{"compound": "amorphous SiO2 with 4.1 F per nm²", "system": "etch step (*O)2SiF2 + CF4(g) → (*O)SiF3 + *OCF3 (CF4 breaking the Si-O back bond), at the Si that starts bonded to F at 1.56, F at 1.58, O at 1.60 and O at 1.61 Å, whose 1.61 Å bond breaks, 1.45 nm² cell", "method": "r2SCAN+rVV10", "remark": "one edge is a state of the slab's back; one patch of a glass that a learned potential made; one site of one small amorphous model; the surface is metastable, as it has a lower form", "calculated HOMO–LUMO gap of the thin slab before the step, including surface states [eV]": 6.49, "calculated band gap of the thin slab at the transition state, including surface states [eV]": 2.53, "calculated Eg of the thin slab with adsorbed products, surface states included [eV]": 6.50}
{"compound": "bare a-InGaZnO4 surface", "system": "surface In atom (bonded to 4 O, and to N of the adsorbate; 1.1 Å below the adsorbate-free surface's top heavy atom) beside intact adsorbed Sn(NMe2)4, adsorbed at an areal density of 0.86/nm²", "method": "HSE06 ΔSCF on r2SCAN+rVV10 geometries", "remark": "its lab check passed, but had no case like this; one small patch, and a learned potential made the glass; its calibration, in a metal, may not carry over", "In 3d5/2 binding energy (referenced to the vacuum level of the adsorbate-free surface, calibrated to one measured line) [eV]": 450.27}